PBEsol gives the neutral hydrogen interstitial (H_i) in Cd2InSbO6 (R3, #146) (30 atoms per supercell, pure elements as reference) a formation energy of 0.16 eV.